Computed values

Sc3NiAs2 [Pnma]
functional: PBEsol+DMFT at 600 K with a fixed double counting, paramagnetic
DMFT gap in the paramagnetic phase: 0.0 eV
DMFT mass enhancement: 1.04
γ_DMFT per f.u.: 11.3 mJ/(mol K²)
largest DMFT instantaneous local moment m_inst along the spin quantisation axis: 0.99 μ_B
largest dynamically screened local magnetic moment along a single axis in the paramagnetic phase (DMFT): 0.05 μ_B

Br2 I1 Sr1 [C2/m]
functional: hybrid DFT (HSE06)
calculated band gap: 2.73 eV

L12 Mn3Ir [Pm-3m]
functional: DFT (r2SCAN)
magnetic moment: 0.93 Bohr magnetons per atom

rubidium monofluorophosphate (Rb2PO3F) [Pnma]
functional: DFT (r2SCAN)
bulk modulus B: 29 GPa

Au2 C2 Nb1 Ti3 [P3m1]
functional: derived from r²SCAN and from the RPA on formation and cohesion (on r²SCAN's orbitals)
shift in formation energy E_f on going from DFT to RPA: 0.064 eV per atom

N4 Nb3 Ti1 [Pm-3m], (310)-oriented surface
functional: DFT (r2SCAN)
remark: perhaps lowered by a distortion
surface formation energy: 1.66 J/m2

B2 FeCo [Pm-3m]
functional: DFT (r2SCAN)
maximum on-site magnetic moment: 3.09 μ_B
magnetisation μ_0M: 2.46 T
abs((N_↑ − N_↓)/(N_↑ + N_↓)) at E_F: 18 %
lowest energy among non-FM spin configurations, referenced to FM: 339 meV per magnetic atom
experiment: ordered moment = 2.9 μB (for Fe, ordered alloy, neutron diffraction and magnetometer), saturation magnetisation = 2.433 T (wairauite)

Cr3 Fe3 Li4 O16 Sb2 [Cm]
functional: r²SCAN+U
calculated band gap: 1.61 eV